Computed values

* Nb(110)–TiO2-terminated BaTiO3(001) (cubic perovskite type) interface: r²SCAN+rVV10 with HSE06 band edges electron barrier 0.0845 eV
* V(110)–Ta2O5(110) (B-type pentoxide type) interface: r²SCAN+rVV10 with HSE06 band edges electron barrier 0.709 eV
* cubic Ag(100)/orthorhombic YF3(010) contact: r²SCAN+rVV10 with HSE06 band edges (remark: this method failed a lab check: a barrier's change between two metals on one substrate) electron barrier 3.46 eV, hole barrier 6.86 eV
* Pm-3m PrCd(100) on Fm-3m NaCl(100), fit 2: r²SCAN+rVV10 with HSE06 band edges (remark: this method failed a lab check: a barrier's change between two metals on one substrate; 4f levels left out) electron barrier 0.744 eV, hole barrier 5.94 eV
* I4/mmm Y2BiO2(001) on P42/mnm SnO2(100): r²SCAN+rVV10 with HSE06 band edges (remark: this method failed a lab check: a barrier's change between two metals on one substrate) electron barrier -0.899 eV, hole barrier 3.75 eV
* hexagonal NbAu2(11-20)/cubic C(100) contact: r²SCAN+rVV10 with HSE06 band edges (remark: this method failed a lab check: a barrier's change between two metals on one substrate) electron barrier 4.10 eV, hole barrier 1.20 eV
* Fm-3m Pt(100) on C2/m Ga4GeO8(20-1): r²SCAN+rVV10 with HSE06 band edges (remark: this method failed a lab check: a barrier's change between two metals on one substrate) electron barrier -0.0972 eV, hole barrier 4.35 eV
* 1L-α-In2Se3 (tetrahedral In down)/Nb2CS2 interface: r²SCAN+rVV10 with HSE06 band edges (remark: this method failed a lab check: a barrier's change between two contacts, against spectra) electron barrier 1.31 eV, hole barrier 0.224 eV
* Ti/CdSe(10-10) stack: r²SCAN with HSE06 band edges (remark: this method failed a lab check: a barrier's change between two contacts on one III–V crystal; this method failed a lab check: a barrier's change between two nitrides or other such compounds on Si or Ge) electron barrier -0.280 eV, hole barrier 1.70 eV
* Cr(110) on MgGa2O4(001) (spinel structure): r²SCAN+rVV10 with HSE06 band edges electron barrier 1.14 eV
* P4/mmm NbIr(101) on P4/nmm LaOCl(001): r²SCAN+rVV10 with HSE06 band edges (remark: this method failed a lab check: a barrier's change between two metals on one substrate) electron barrier 1.30 eV, hole barrier 4.30 eV
* cubic TiN(100)/orthorhombic BaZnF4(010) contact: r²SCAN+rVV10 with HSE06 band edges (remark: this method failed a lab check: a barrier's change between two metals on one substrate) electron barrier 0.364 eV, hole barrier 6.80 eV
* cubic Al(100)/orthorhombic Mg2PN3(100) contact: r²SCAN+rVV10 with HSE06 band edges (remark: this method failed a lab check: a barrier's change between two metals on one substrate) electron barrier 2.59 eV, hole barrier 2.56 eV
* Fe(110) on ZnO(11−20) (wurtzite structure): r²SCAN+rVV10 with HSE06 band edges electron barrier -0.0433 eV
* PtGe2/AlGaAs2(110) stack: r²SCAN with HSE06 band edges (remark: this method failed a lab check: a barrier's change between two contacts on one III–V crystal; this method failed a lab check: a barrier's change between two nitrides or other such compounds on Si or Ge) electron barrier 1.27 eV, hole barrier 0.470 eV
* orthorhombic ZrGe2(001)/cubic LiBr(100) contact, coincidence cell 2: r²SCAN+rVV10 with HSE06 band edges (remark: this method failed a lab check: a barrier's change between two metals on one substrate) electron barrier 2.91 eV, hole barrier 3.22 eV